Calculated properties

CdZn6S7 (space group R3m), bismuth incorporated on the zinc sublattice (BiZn) (site 2 of 6), 1 out of 18
functional: PBEsol
net spin magnetic moment per cell: 1 Bohr magnetons
largest local spin magnetic moment μ_spin: 0.268 Bohr magnetons

Fe6CoPd (space group R-3m), ruthenium incorporated on the iron sublattice (RuFe) (next to 1 Co, 10 Fe and 3 Pd), 1 out of 24
functional: PBEsol
a: 4.051 angstrom
cell length c: 19.91 angstrom
avg. dopant–NN distance (14 neighbors): 2.688 angstrom
relative variation of the volume per atom: 0.568 %

Ca2SF2 (space group P-3m1)
functional: HSE06
theoretical minimum direct band gap: 4.792 eV

Na2PbMnCl6 (space group R3), Br substituting for Cl (site 1 of 2), 1 in 24
functional: PET-OMat-S (machine-learned potential)
ΔE_sub: 0.50 eV

MoPd2Au2 (space group P-3m1)
functional: PET-OMat-S (machine-learned potential)
C44: 22.17 GPa
Poisson's ratio νH in the Hill approximation: 0.410
aggregate compressional wave velocity VP: 3.683 km s⁻¹
transverse wave speed cT in a polycrystalline solid: 1.435 km s⁻¹
Debye characteristic temperature from elastic data: 190.6 K

InMnGaF6 (space group P312)
functional: r2SCAN
a: 5.423 angstrom
cell length c: 5.829 angstrom

MoCoNi2, (001)-oriented film, ~8 Å thick ({0001} of the parent hexagonal lattice), outermost Co replaced by Ir
functional: PBEsol
E_vac − EF: 5.33 eV

RbCu4Se3 (space group P4/mmm), cadmium incorporated on the copper sublattice (CdCu), 1 out of 16
functional: LDA
remark: doubtful: it includes the strain energy of another functional's geometry
ΔE_sub: -0.24 eV

(010)-oriented Ag2SiTe3 surface (space group P21/c), d_slab = 3.6 Å
functional: WC
remark: doubtful: it includes the strain energy of another functional's geometry
surface formation energy: 0.29 J m-2

Mn2Cr3GaS8 (space group R-3m), Fe substituting for Mn, 1 in 4
functional: WC
remark: doubtful: it includes the strain energy of another functional's geometry
ΔE_sub: 0.70 eV

SrNi2Zn3 (space group P6/mmm), platinum incorporated on the nickel sublattice (PtNi), 1 out of 12
functional: r2SCAN
N(E) within ~0.4 eV of EF: 0.470 states/eV per atom

ZrPd2Au (space group I4/mmm), copper incorporated on the palladium sublattice (CuPd), 1 out of 16
functional: MACE-MPA-0 (machine-learned potential)
ΔE_sub: 0.99 eV

(101)-oriented Sc6C2Bi3 surface (space group I4/mmm), d_slab = 13.0 Å
functional: HSE06
remark: doubtful: it includes the strain energy of another functional's geometry
surface formation energy: 0.96 J m-2

NbV2Mo (space group P4/mmm), (110) surface, 8.7 Å film
functional: optB88-vdW
remark: doubtful: it includes the strain energy of another functional's geometry
surface formation energy: 2.54 J m-2

In2AlPSb2 (space group I-4m2), Si substituting for Al, 1 in 5
functional: r2SCAN
remark: doubtful
ΔE_sub: 1.54 eV

Zn6STe5 (space group Pm), aluminum incorporated on the zinc sublattice (AlZn) (site 5 of 6), 1 out of 12
functional: r2SCAN
ΔE_sub: 1.29 eV

Cs2CeBr6 (space group P-3m1)
functional: SOGGA
V/N: 36.1 Å3/atom

(100)-oriented Cs2CaClI3 surface (space group Immm), d_slab = 10.7 Å
functional: WC
EA: 1.70 eV

Hf2Zr4Nb2CN7 (space group C2/m), middle one of the dopant pairs
functional: SevenNet-0 (machine-learned potential)
pair interaction energy (negative = attractive): 0.021 eV

RhSi3As2 (space group P1), platinum incorporated on the rhodium sublattice (PtRh) (site 2 of 2), 1 out of 6
functional: HSE06
theoretical gap between the highest occupied and lowest unoccupied levels: 0.000 eV

RuZn3 (space group I4/mmm), (100) surface, 3.7 Å film
functional: HSE06
theoretical bandgap energy: 0.00 eV

GeSbSe3 (space group R-3)
functional: TASK
me*: 0.18 mₑ

(001)-oriented Mg2Au9 surface (space group C2/m), d_slab = 18.7 Å
functional: PBEsol
N(E) within ~0.2 eV of EF: 0.289 states/eV per atom

NaMg2AlS4 (space group I-42m), silicon incorporated on the aluminum sublattice (SiAl), 1 out of 8
functional: HSE06
theoretical largest gap near EF: 3.631 eV
theoretical gap between the highest occupied and lowest unoccupied levels: 0.556 eV
net spin magnetic moment per cell: 1 Bohr magnetons
largest local spin magnetic moment μ_spin: 0.233 Bohr magnetons